Calculated properties

formula & system & theory & remark & reaction energy per molecule (from the uncoated surface and the gas, negative if favourable) [eV] \\
\hline
bare (111)-oriented copper surface & ordered monolayer of the alkyne C20H38 (R-C≡CH → RCC* + ½ H2, R = octadecyl), 4.55 molecules per nm², 1 per cell & optB88-vdW on rev-vdW-DF2 geometries & not checked against measurements & -2.72 \\
alpha-phase Al$_{2}$O$_{3}$ with a clean exposed (0001) plane & ordered monolayer of the thiol C11H24S (R-SH → RS* + H*, R = undecyl, H* on a surface anion), 3.41 molecules per nm², 2 per cell & optB88-vdW on rev-vdW-DF2 geometries & not checked against measurements & -2.66 \\
bare Mo(110) & ordered monolayer of the alkyne C10H18 (R-C≡CH → RCC* + ½ H2, R = octyl), 4.77 molecules per nm², 1 per cell & optB88-vdW on rev-vdW-DF2 geometries & not checked against measurements & -4.05 \\